Simulation summary

(110)-oriented alpha-Li2O surface, 8.1 Å thick layer / PBEsol+D3(BJ) (remark: doubtful: it includes the strain energy of another functional's geometry) / surface energy: 1.59 J m-2
SrSiO3 [Pna21], Sb substituting for Si, 1 in 8 / r²SCAN+rVV10 / substitution energy: 6.63 eV
Si3Ta5 [Fmmm], Pt(Ta) (site 1 of 3), 1/20 substitution / HSE06 / substitution energy: 0.75 eV
Ba3CrNb2O9 [P-3m1] / PBEsol / calculated bandgap energy: 0.00 eV
(100)-oriented Ag2BeSnTe4 surface [I-42m], 15.1 Å thick layer / HSE06 / calculated E_g^dir: 0.866 eV
F6SrTi [R-3m] / SOGGA / direction-averaged optical dielectric constant: 2.624 / direction-averaged n(0): 1.620 / birefringence Δn (n_e − n_o): 0.045
Hf5Pt3 [I4/mcm], V(Pt)[0] (8-fold site), Hf-rich environment, 32 atoms per supercell / PBEsol / formation energy E_f: 2.27 eV
Ag5Au4In4Ni3 [P-43m] / TPSS (remark: doubtful: it includes the strain energy of another functional's geometry) / formation energy per atom: -0.03 eV per atom
Sr3Fe2O7 [I4/mmm], N substituting for O (site 1 of 3), 1 in 28 / r²SCAN+rVV10 (remark: doubtful: it includes the strain energy of another functional's geometry) / substitution energy: 4.48 eV
C5TaTi5 [P-1], Ta(Ti)[0] (site 2 of 3), 33-atom supercell, referenced to the pure elements / HSE06 (remark: doubtful: it includes the strain energy of another functional's geometry) / formation energy E_f: 0.28 eV
CaPRu [P4/nmm] / PET-OMAD-S (machine-learned potential) / volume: 18.1 Å³ per atom
Ge2Na2O7Zr [P-1], F(O) (site 4 of 7), 1/14 substitution / PBEsol / calculated largest gap near E_F: 2.016 eV / calculated E_LUMO − E_HOMO: 0.430 eV